Ga2Mg2SeS4 in P-3m1, H_{i} center by r2SCAN+rVV10 with HSE06 band edges -> charge-state transition level (1+/1-) referenced to the VBM 0.92 eV, charge-state transition level (1+/1-) under the CBM 0.42 eV
InSe3 in P1, Sb_{Se} center, 1a position with (x, y, z) = (0.98, 0.73, 0.35) by HSE06 -> charge-state transition level (1+/1-) referenced to the VBM 0.67 eV, charge-state transition level (1+/1-) under the CBM 0.74 eV
HfAgKTe2Se in P21/m, F_{Te} center, Wyck. 2e, frac. coords [0.78, 0.25, 0.06] by HSE06 -> charge-state transition level (1+/0) referenced to the VBM 0.59 eV, charge-state transition level (1+/0) under the CBM 0.03 eV
Na4AgF5 in Immm, O on F's site, site 2d at 0.5 0 0.5 by HSE06 (remark: further charges may be stable) -> charge-state transition level (0/1-) referenced to the VBM 1.79 eV, charge-state transition level (0/1-) under the CBM 1.89 eV
C10H8Dy2N4O14S in C2/c, v_{N} center by HSE06 (remark: 4f levels left out) -> charge-state transition level (1+/0) referenced to the VBM 1.10 eV, charge-state transition level (1+/0) under the CBM 3.41 eV, charge-state transition level (0/1-) referenced to the VBM 3.41 eV, charge-state transition level (0/1-) under the CBM 1.11 eV
BaSr2O3 in Immm, Li on Sr's site by r2SCAN with HSE06 band edges (remark: further charges may be stable) -> charge-state transition level (0/1-) referenced to the VBM 0.51 eV, charge-state transition level (0/1-) under the CBM 3.41 eV
SrSiO3 in Pm-3m, C_{O} center by r2SCAN with HSE06 band edges (remark: further charges may be stable) -> charge-state transition level (4+/0) referenced to the VBM 2.03 eV, charge-state transition level (4+/0) under the CBM 2.68 eV, charge-state transition level (0/1-) referenced to the VBM 3.56 eV, charge-state transition level (0/1-) under the CBM 1.15 eV, charge-state transition level (1-/2-) referenced to the VBM 4.41 eV, charge-state transition level (1-/2-) under the CBM 0.30 eV
monoclinic HfO2, C_{O}-Nb_{Hf} complex by PBE0 (remark: C_O–Nb_Hf(+7) may not be converged; C_O–Nb_Hf(+5) may not be converged) -> charge-state transition level (7+/5+) referenced to the VBM 2.25 eV